With optB88-vdW//rev-vdW-DF2, we obtain for the Mo deposition reaction MoO2F2(g) + 3/2 HCHO(g) → Mo(s) + 3/2 CO2(g) + 1/2 H2O(g) + 2 HF(g) (remark: this method missed its lab check, putting depositions too far uphill) an electronic energy of reaction of 0.20 eV, a Δ_rG at 200 °C, p_i = 1 bar for every gas of -0.50 eV, a Δ_rG at 300 °C, p_i = 1 bar for every gas of -0.66 eV and a Δ_rG at 400 °C, p_i = 1 bar for every gas of -0.82 eV.